RuCo<sub>2</sub>TiSi<sub>8</sub> in P4/mmm was studied in PBEsol, where its density of states within about 0.4 eV of the Fermi level equals 0.289 states/eV per atom.
Within LDA, MnCu<sub>3</sub> in Cmmm (remark: not the ground state) is found to have a density of states within about 0.2 eV of the Fermi level of 0.512 states/eV per atom, a mean Fermi velocity of 3.962 10⁵ m/s, a spin polarisation near the Fermi level of -27.55 % and a largest spin moment on one atom of 3.093 μB.
Ca<sub>2</sub>SbTaO<sub>6</sub> in I4/m was studied in PBE, where its density equals 5.696 g/cm³, its mean distance to the nearest neighbour equals 2.119 Å, its lattice constant a equals 5.777 Å, its lattice constant c equals 8.365 Å and its mean distance from the Sb site to its 6 nearest neighbours equals 2.262 Å.
Sr2ScTaO6 in P4/mmm (+3.6% shear strain between [110] and [001]) was studied in r2SCAN, where its calculated band gap equals 1.76 eV.
Hf<sub>2</sub>Zr<sub>2</sub>C<sub>3</sub>N in R-3m ((0001) biaxial strain, ε = -1.2%) was studied in LAK, where its density of states within about 0.2 eV of the Fermi level equals 0.140 states/eV per atom.
trigonal tellurium was studied in PBEsol+SOC, where its calculated band gap equals 0.00 eV. In experiments on it, the band gap is 0.33 eV (0 K).
Within PBEsol, SiSn in P3m1 is found to have an elastic constant C44 of 28.88 GPa, a Poisson's ratio (Hill average) of 0.255, a Vickers hardness (empirical estimate) of 5.427 GPa, a longitudinal speed of sound in a polycrystal of 4.911 km/s, a transverse speed of sound in a polycrystal of 2.816 km/s and an elastic Debye temperature of 310.9 K.
IrNiGe<sub>4</sub> in I4/mcm was studied in PBE, where its lattice constant a equals 5.958 Å and its lattice constant c equals 10.64 Å.